First-principles data

c-TiS₂ was studied in DFT-LDA (remark: without LO-TO splitting), where its top optical phonon equals 394 cm-1.